[LDA] LaAg5F8 in I-4m2: calculated largest gap near E_F = 0.742 eV, calculated E_gap (HOMO-LUMO) = 0.742 eV
[r2SCAN] PuCl3 in P63/m, neutral Pu vacancy, 24-atom cell, Pu-rich (remark: doubtful: it includes the strain energy of another functional's geometry): ΔE_f = 6.9 eV
[LDA] SnCdPbTe3 in Imm2, no. 44, (010)-oriented surface, 12.6 Å film (remark: doubtful: it includes the strain energy of another functional's geometry): surface energy = 0.3 J/m2
[PBEsol+U] TiCaGeO5 in C2/c, no. 15, point defect Ta_{Ti}, 1 in 4: net spin magnetization integrated over the cell = 1 Bohr magnetons, maximum local spin moment = 0.662 Bohr magnetons
[r2SCAN+rVV10] FeSbSe in P21/c, (010) surface, 6.0 Å film: IP = 5.0 eV
[LDA] Al2In2PSb3 in Cm, no. 8, (010)-oriented surface, 4.4 Å film: E_vac − E_CBM = 3.8 eV
[PBEsol] Hg2Cd2STe3 in P1, no. 1, neutral point defect Vac_{Hg} (next to 2 S and 2 Te), 32-atom cell: average outward breathing displacement of the defect's nearest neighbours = -0.121 Å, maximum atomic displacement in the host lattice = 0.389 Å
[PBEsol] Ba3Fe2ZnO9 in P-3m1: D(E) averaged from about 0.4 eV below to about 0.4 eV above E_F = 0.321 states/eV per atom, spin polarization around the Fermi energy = -12.85 %, maximum local spin moment = 2.359 Bohr magnetons
[HSE06] YSeO3F in P21/m, (010) surface, 7.0 Å film: surface energy = 0.4 J/m2
[r2SCAN] uranium arsenide in Pm-3m, no. 221, point defect Pb_{As}, 1 in 16 (remark: doubtful: it includes the strain energy of another functional's geometry): energy of substitution = 2.7 eV
[r2SCAN+SOC] CaCr2O6 in C2/m: maximum local spin moment = 1.079 Bohr magnetons, magnitude of the largest atomic orbital magnetic moment = 0.014 Bohr magnetons
[PBEsol] PdZr6Te2 in P-62m, no. 189: bulk modulus B = 126 GPa